DFT results

compound, symmetry, case, functional, remark, result, experimental value
Sc2MgSiN4, "I-42m, tetragonal", -, DFT (r2SCAN), -, theoretical band gap 2.92 eV, -
BaGeTeO6, "P-6c2, hexagonal", -, vdW-DF2, -, bulk modulus 86 GPa, -
Zn4HgSTe4, "R3m, rhombohedral", -, hybrid DFT (HSE06), -, electron effective mass 0.11 m_e, -
Ta4CSb2P, "P-3m1, trigonal", -, DFT (PBEsol), -, lowest optical phonon at the zone centre (negative if imaginary) 58.05 cm⁻¹, -
Ba6SSe3Te2, "C2/m, monoclinic", -, PBE0+SOC, -, theoretical band gap 2.95 eV, -
POCl, "P4/nmm, tetragonal", -, rev-vdW-DF2, -, electron effective mass 0.26 m_e, -
Mo3Fe3Ge2, "R32, rhombohedral", -, DFT (PBEsol), -, spin polarisation near the Fermi level 1.73 %; shear modulus (Hill average) 68.54 GPa; Young's modulus (Hill average) 184.8 GPa; highest zone-centre vibration of the computed cell 287.5 cm⁻¹; largest spin moment on one atom 1.179 μB; Poisson's ratio (Hill average) 0.348, -
NaClF6, "R-3, rhombohedral", -, DFT (r2SCAN), doubtful, electron effective mass 2.07 m_e, -
TaSi3CGe3, "Pmm2, orthorhombic", -, DFT (r2SCAN), -, lowest optical phonon at the zone centre (negative if imaginary) 65.27 cm⁻¹, -
RuFe2Nb9, "C2/m, monoclinic", +2% biaxial strain in the (001) plane, DFT (r2SCAN), -, lowest optical phonon at the zone centre (negative if imaginary) 101.1 cm⁻¹, -
Ga3ZnBa, "I-4m2, tetragonal", -, r2SCAN-L, -, volume 22.1 Å³/atom, -
cobalt digermanide (CoGe2), "Fm-3m, cubic", on the lattice of CoSi2, WC, -, magnetic moment 0.00 μB/atom, -
Al4Ir5RuMo2, "I4/mmm, tetragonal", -0.8% uniaxial strain along [100], DFT (PBEsol), -, volume 13.6 Å³/atom, -
zinc-blende ZnS, F-43m, +2% biaxial strain in the (110) plane, evGW0@r2SCAN, -, theoretical smallest direct gap 3.497 eV, "unstrained ZnS (zincblende, F-43m): band gap 3.68 eV (300 K)"
Ti6ZnAl, Pm-3, -, DFT (PBEsol), without LO-TO splitting, highest zone-center phonon 320 cm-1, -
AuNa4I2Cl, "P2/m, monoclinic", -, DFT (r2SCAN), without LO-TO splitting, highest zone-center phonon 195 cm-1, -
LaAsO3, "R3m, rhombohedral", -, hybrid DFT (HSE06), -, theoretical band gap 5.31 eV, -
iodine bromide (IBr), "P21/c, monoclinic", at 4 GPa, DD-r2SCANH, -, theoretical smallest direct gap 1.755 eV, -
Sc3HfZr2Ir6, C2/m, -, HISS, -, volume 17.0 Å³/atom, -
Ta3Nb3Ru2, I4mm, -, HISS, -, density of states within about 0.4 eV of the Fermi level 0.370 states/eV per atom; energy of mixing from Ta3Ru and Nb3Ru in the P4/mmm structure 14.08 meV/atom, -
Rb3SeF, "Pm-3m, cubic", -, DD-RSH-CAM, -, theoretical band gap 3.88 eV, -
Sn2Pb2S3Se, "Cm, monoclinic", -, DFT (r2SCAN), -, volume 26.3 Å³/atom, -
Sn3NiN, Cmcm, -, PBEsol+DMFT, -, largest lasting moment of a d shell in the paramagnet 0.041 μB; largest instantaneous moment of a d shell 0.958 μB; mass enhancement of the quasiparticles 1.087, -
elpasolite ScAgCs2Br6, -, -, hybrid DFT (HSE06), -, formation energy -1.74 eV/atom, -